Computed values

- ZrRhSi [P-62m]: GGA-PBEsol modulus of rigidity (G) 96 GPa, Young's modulus of elasticity 247 GPa
- Mn₃GeAs₄ [I4̄2m]: r²SCAN modulus of rigidity (G) 11 GPa, Young's modulus of elasticity 31 GPa